Calculated properties

Q: What does ωB97X-D3(BJ) give for Sc(OH)2Br + H2O → Sc(OH)3 + HBr (gas-phase protonolysis) (remark: a structure keeps a stray imaginary mode)?
A: The newly formed Sc–O bond distance in product 1 is 1.88 Å, the BO_Mayer(Sc–O) of the new bond in product 1 is 0.91 and the Hirshfeld charge q(Sc) in the first product is 0.85 e.

Task: estimate the ωB97X-D3(BJ) result for an intermediate of the gas-phase ligand exchange Sc(acac)3 + AlH3 → ScH(acac)2 + AlH2(acac) (singlet, with both the old and the new bonds, off the path; acac: acetylacetonate).
Answer: scissile Sc–O bond distance 2.14 Å, Mayer bond order (MBO) of the Sc–O bond cleaved during the reaction 0.62, scissile Al–H bond distance 1.62 Å, Mayer bond order (MBO) of the Al–H bond cleaved during the reaction 0.70, r_Sc–H (bond formed during the reaction) 2.18 Å and bond order (Mayer) of the Sc–H bond formed on going from reactants to products 0.26